| crystal | space group | theory | remark | result | experiment |
|---|---|---|---|---|---|
| CuFeCr4Se8 | F-43m | Boltzmann equation in r2SCAN | without scattering by electrons or spins | ratio of the best direction's lattice thermal conductivity to the worst's at 300 K by the Boltzmann equation in r2SCAN 1.00; lattice thermal conductivity in its worst direction at 300 K by the Boltzmann equation in r2SCAN 10.00 W/(m K); mean lattice thermal conductivity in r2SCAN at 300 K 10.0 W/(m K) | - |
| 1T-PtSe2 | - | Boltzmann equation in r2SCAN+rVV10 | without scattering by electrons | ratio of the best direction's lattice thermal conductivity to the worst's at 300 K by the Boltzmann equation in r2SCAN 17.92; lattice thermal conductivity in its worst direction at 300 K by the Boltzmann equation in r2SCAN 3.02 W/(m K); mean lattice thermal conductivity at 300 K by the Boltzmann equation in r2SCAN 37.06 W/(m K) | thermal conductivity 39.3 W/(m K) (in the basal plane, 119 nm thick flake, from Eg mode, optothermal Raman) |
| monoclinic CdBiP | C2, No. 5 | Boltzmann equation in r2SCAN+rVV10 | without scattering by electrons | ratio of the best direction's lattice thermal conductivity to the worst's at 300 K by the Boltzmann equation in r2SCAN 1.75; lattice thermal conductivity in its worst direction at 300 K by the Boltzmann equation in r2SCAN 1.26 W/(m K); mean lattice thermal conductivity in r2SCAN with dispersion forces at 300 K 1.65 W/(m K) | - |
| tetragonal CuIn3Sb2Te2 | P-4m2, No. 115 | Boltzmann equation in r2SCAN | without scattering by electrons | ratio of the best direction's lattice thermal conductivity to the worst's at 300 K by the Boltzmann equation in r2SCAN 1.32; lattice thermal conductivity in its worst direction at 300 K by the Boltzmann equation in r2SCAN 5.64 W/(m K); mean lattice thermal conductivity at 300 K by the Boltzmann equation in r2SCAN 6.83 W/(m K) | - |
| Sr2LuRuO6 double perovskite | - | Boltzmann equation in r2SCAN | without scattering by spins | ratio of the best direction's lattice thermal conductivity to the worst's at 300 K by the Boltzmann equation in r2SCAN 1.10; lattice thermal conductivity in its worst direction at 300 K by the Boltzmann equation in r2SCAN 3.24 W/(m K); mean lattice thermal conductivity in r2SCAN at 300 K 3.37 W/(m K) | - |
| rhombohedral HgIn4As4Se | R3m, No. 160 | Boltzmann equation in r2SCAN+rVV10 | without scattering by electrons | ratio of the best direction's lattice thermal conductivity to the worst's at 300 K by the Boltzmann equation in r2SCAN 3.37; lattice thermal conductivity in its worst direction at 300 K by the Boltzmann equation in r2SCAN 1.06 W/(m K); mean lattice thermal conductivity in r2SCAN with dispersion forces at 300 K 2.74 W/(m K) | - |
| cubic AgMn4Se8 | F-43m, No. 216 | Boltzmann equation in r2SCAN | without scattering by electrons or spins; metallic, and in good metals electrons carry most of the heat; the lattice part leaves out scattering by electrons, so may be too high | ratio of the best direction's lattice thermal conductivity to the worst's at 300 K by the Boltzmann equation in r2SCAN 1.00; lattice thermal conductivity in its worst direction at 300 K by the Boltzmann equation in r2SCAN 2.77 W/(m K); mean lattice thermal conductivity at 300 K by the Boltzmann equation in r2SCAN 2.77 W/(m K) | - |
| Mg3ZnSe4 | P-43m | Boltzmann equation in r2SCAN+rVV10 | - | ratio of the best direction's lattice thermal conductivity to the worst's at 300 K by the Boltzmann equation in r2SCAN 1.00; lattice thermal conductivity in its worst direction at 300 K by the Boltzmann equation in r2SCAN 15.57 W/(m K); mean width of the phonons, as a share of their frequency, in r2SCAN with dispersion forces at 300 K 0.7 %; mean lattice thermal conductivity at 300 K by the Boltzmann equation in r2SCAN 15.57 W/(m K) | - |
| FeZrSbO6 | P312 | Boltzmann equation in r2SCAN | without scattering by spins | ratio of the best direction's lattice thermal conductivity to the worst's at 300 K by the Boltzmann equation in r2SCAN 1.02; lattice thermal conductivity in its worst direction at 300 K by the Boltzmann equation in r2SCAN 11.29 W/(m K); mean lattice thermal conductivity in r2SCAN at 300 K 11.36 W/(m K) | - |
| tetragonal LiCu2AsS4 | I-42m, No. 121 | Boltzmann equation in r2SCAN | - | ratio of the best direction's lattice thermal conductivity to the worst's at 300 K by the Boltzmann equation in r2SCAN 1.07; lattice thermal conductivity in its worst direction at 300 K by the Boltzmann equation in r2SCAN 4.66 W/(m K); mean width of the phonons, as a share of their frequency, in r2SCAN at 300 K 3.7 %; mean lattice thermal conductivity at 300 K by the Boltzmann equation in r2SCAN 4.76 W/(m K) | - |
| cubic Ga8SbP7 | F-43m, No. 216 | Boltzmann equation in r2SCAN | - | ratio of the best direction's lattice thermal conductivity to the worst's at 300 K by the Boltzmann equation in r2SCAN 1.00; lattice thermal conductivity in its worst direction at 300 K by the Boltzmann equation in r2SCAN 37.01 W/(m K); mean width of the phonons, as a share of their frequency, at 300 K by the Boltzmann equation in r2SCAN 0.65 %; mean lattice thermal conductivity in r2SCAN at 300 K 37.0 W/(m K) | - |
| tetragonal HgZnS2 | P-4m2, No. 115 | Boltzmann equation in r2SCAN+rVV10 | - | ratio of the best direction's lattice thermal conductivity to the worst's at 300 K by the Boltzmann equation in r2SCAN 2.62; lattice thermal conductivity in its worst direction at 300 K by the Boltzmann equation in r2SCAN 1.04 W/(m K); mean width of the phonons, as a share of their frequency, in r2SCAN with dispersion forces at 300 K 3.6 %; mean lattice thermal conductivity at 300 K by the Boltzmann equation in r2SCAN 2.16 W/(m K) | - |
| monoclinic SrMgCoN2 | C2/m, No. 12 | Boltzmann equation in r2SCAN | without scattering by spins | ratio of the best direction's lattice thermal conductivity to the worst's at 300 K by the Boltzmann equation in r2SCAN 1.51; lattice thermal conductivity in its worst direction at 300 K by the Boltzmann equation in r2SCAN 6.62 W/(m K); mean lattice thermal conductivity in r2SCAN at 300 K 8.19 W/(m K) | - |
| orthorhombic Pb3SnO8 | Immm, No. 71 | Boltzmann equation in r2SCAN | without scattering by electrons | ratio of the best direction's lattice thermal conductivity to the worst's at 300 K by the Boltzmann equation in r2SCAN 1.36; lattice thermal conductivity in its worst direction at 300 K by the Boltzmann equation in r2SCAN 11.38 W/(m K); mean lattice thermal conductivity in r2SCAN at 300 K 13.2 W/(m K) | - |
| PrInTe2 | R-3m | Boltzmann equation in r2SCAN+rVV10 | without scattering by electrons | ratio of the best direction's lattice thermal conductivity to the worst's at 300 K by the Boltzmann equation in r2SCAN 1.24; lattice thermal conductivity in its worst direction at 300 K by the Boltzmann equation in r2SCAN 1.12 W/(m K); mean lattice thermal conductivity in r2SCAN with dispersion forces at 300 K 1.3 W/(m K) | - |
| tetragonal TaVO4 | I41md, No. 109 | Boltzmann equation in r2SCAN | without scattering by spins | ratio of the best direction's lattice thermal conductivity to the worst's at 300 K by the Boltzmann equation in r2SCAN 1.05; lattice thermal conductivity in its worst direction at 300 K by the Boltzmann equation in r2SCAN 10.60 W/(m K); mean lattice thermal conductivity in r2SCAN at 300 K 10.9 W/(m K) | - |